Calculated properties

1. orthorhombic ordered TaSi0.5Ge0.5 [Cmmm]: PET-OMat-S (machine-learned potential) lowest optical phonon at the zone centre (negative if imaginary) -92.15 cm⁻¹
2. tetragonal ZrLi4S4 [I-42m]: optB88-vdW lowest optical phonon at the zone centre (negative if imaginary) 116.8 cm⁻¹
3. rhombohedral GaYH6 [R-3m]: DFT-PBEsol lowest optical phonon at the zone centre (negative if imaginary) 129.4 cm⁻¹
4. CdGeAsSb [Cc]: DFT-PBEsol lowest optical phonon at the zone centre (negative if imaginary) 35.17 cm⁻¹